{"compound": "K2Na2SSe", "space_group": "P4mm", "system": "arsenic atom occupying a sulfur lattice site, 1 in 4", "method": "r2SCAN+rVV10", "net μ_spin per cell [μB]": 1}
{"compound": "Ru6IrAg", "space_group": "P4/mmm", "system": "neutral ruthenium-on-silver antisite, 32-atom cell, from the pure elements", "method": "r²SCAN", "E_form [eV]": -2.0}
{"compound": "TaIrCoAl", "space_group": "R3m", "system": "zinc atom occupying an aluminum lattice site, 1 in 8", "method": "r²SCAN", "theoretical widest DOS gap near the Fermi level E_F [eV]": 0.384, "theoretical highest occupied to lowest unoccupied eigenvalue gap [eV]": 0.000}
{"compound": "Sc3Cu2Ga9", "space_group": "C2/m", "method": "HSE06", "density of states within about 0.4 eV of the Fermi energy [states/eV per atom]": 0.283}
{"compound": "huntite-type NdAl3B4O12", "system": "neutral boron monovacancy (site 1 of 2), 40-atom cell", "method": "HSE06", "maximum spin magnetic moment on a single atom [μB]": 2.888}
{"compound": "MgRh3In2(11-20) surface", "space_group": "P-3m1", "system": "8.9 Å film", "method": "r2SCAN+SOC", "surface energy per unit area [J/m2]": 1.6}
{"compound": "VSnO2", "space_group": "R-3m", "method": "TM", "density of states within about 0.4 eV of the Fermi energy [states/eV per atom]": 0.511, "spin polarisation in the vicinity of the Fermi level [%]": 74.44, "maximum spin magnetic moment on a single atom [μB]": 1.766}
{"compound": "MgCd2ZnTe2S2", "space_group": "Cmm2", "method": "PBEsol", "cell volume per atom [Å³ per atom]": 27}
{"compound": "Tl16AlGa", "space_group": "C2/m", "method": "r²SCAN", "density of states within about 0.4 eV of the Fermi energy [states/eV per atom]": 0.461, "maximum phonon frequency at Γ (simulation cell) [cm^-1]": 108.2, "excess enthalpy over a mechanical mixture of I4/mmm Tl8Al and I4/mmm Tl8Ga [meV atom⁻¹]": -0.272}
{"compound": "In3NAsSb", "space_group": "Imm2", "system": "phosphorus atom occupying a nitrogen lattice site, 1 in 5", "method": "r2SCAN+SOC", "density of states within about 0.4 eV of the Fermi energy [states/eV per atom]": 0.144}
{"compound": "LiCa2Y3S6", "space_group": "C2/m", "method": "HSE06", "theoretical bandgap energy [eV]": 0.0}
{"compound": "Ti2TaMoCo8", "space_group": "Pmm2", "system": "vanadium atom occupying a titanium lattice site (next to 12 Co, 2 Ta and 2 Ti), 1 in 4", "method": "r2SCAN+rVV10", "remark": "doubtful", "density of states within about 0.4 eV of the Fermi energy [states/eV per atom]": 1.025, "spin polarisation in the vicinity of the Fermi level [%]": -17.19, "net μ_spin per cell [μB]": 25.77, "maximum spin magnetic moment on a single atom [μB]": 1.643}
{"compound": "MgSeO4", "space_group": "I-4", "system": "(100) surface, 13.5 Å film", "method": "r²SCAN", "theoretical smallest direct gap [eV]": 4.210}
{"compound": "Ti2CoNi2Si4(11-20) surface", "space_group": "P3m1", "system": "7.7 Å film", "method": "PBEsol", "vacuum work function [eV]": 4.4}
{"compound": "Ni2Sn3", "space_group": "P63/mmc", "system": "(0001) surface, 6.2 Å film", "method": "PBEsol", "surface energy per unit area [J/m2]": 0.9}
{"compound": "Sn2PtS6", "space_group": "R-3", "method": "r2SCAN+rVV10", "hole effective mass (harmonic mean over directions) [m_0]": 0.848}